Simulation summary

HSE06 hybrid DFT run on quadruple perovskite Cu3Mn4O12Tm (remark: 4f moments left out) finished: largest sphere-integrated Mn moment magnitude = 2.89 μB, largest sphere-integrated Cu moment magnitude = 0.72 μB
HSE06 hybrid DFT run on C3Cl7MoOS2 (space group Pc) finished: largest sphere-integrated Mo moment magnitude = 0.38 μB
HSE06 hybrid DFT run on CuF5K (space group Immm) finished: largest sphere-integrated Cu moment magnitude = 0.58 μB
HSE06 hybrid DFT run on BiCo3O8 (space group P21) finished: largest sphere-integrated Co moment magnitude = 0.98 μB